* quartz (silicon dioxide) (P3<sub>2</sub>21, #154), substitutional Ir impurity at the Si site, substitution level 1/9: GGA-PBEsol energy of substitution 9.98 eV
* La3Sn4Bi (I4/mcm), Ge substituting for Bi, 1 in 4: r²SCAN+SOC (remark: doubtful: it includes the strain energy of another functional's geometry) energy of substitution 0.06 eV
* Sc4As3Se (Cmmm), I substituting for Se, 1 in 4: r²SCAN energy of substitution 2.27 eV
* BiSb3Te3 (C2/m), Se substituting for Te (next to 3 Bi and 3 Sb), 1 in 18: r²SCAN+D3(BJ) energy of substitution -0.25 eV
* ZrFe<sub>4</sub>Au (F-43m, #216), substitutional Al impurity at the Fe site, substitution level 1/16: SevenNet-0 (machine-learned potential) energy of substitution -1.08 eV
* L12 Fe<sub>3</sub>Ga, substitutional Hg impurity at the Ga site, substitution level 1/8: HSE energy of substitution 1.18 eV
* HfNAt, substitutional P impurity at the N site in a sheet, substitution level 1/8: r²SCAN (remark: doubtful) energy of substitution 3.22 eV
* ordered In<sub>0.5</sub>Ga<sub>0.5</sub>BP<sub>2</sub> (Amm2, #38), substitutional Pb impurity at the In site, substitution level 1/4: mBEEF (remark: doubtful: it includes the strain energy of another functional's geometry) energy of substitution 2.10 eV